| Crystal | Theory | Shortest O–Rh bond length between adsorbate and surface [Å] | r$_{max}$(C–H), adsorbate-internal bonds [Å] | C-O bond length of the adsorbed species [Å] |
|---|---|---|---|---|
| CH$_{3}$O/Rh(100) adsorption system | rev-vdW-DF2 | 2.06 | 1.11 | 1.43 |